Compound & System & Theory & Remark & Gallium-71 quadrupolar coupling C_Q [MHz] & EFG tensor asymmetry \\
\hline
amorphous In-Ga-Zn oxide (In:Ga:Zn = 1:2:1) & Ga atom (bonded to 4 O; 2.61 Å from the defect) at interstitial H (charge -1; as a hydroxyl; nearest metals Ga at 2.5 Å, Ga at 2.6 Å, Ga at 2.6 Å, In at 2.7 Å and Ga at 3.4 Å) & DFT-r2SCAN & such values missed their lab check; a learned potential made the glass; metals trap two of the electrons, and in HSE06 such forms are almost never as stable as charge +1; includes a lasting rearrangement of the glass & 20.6 & 0.65 \\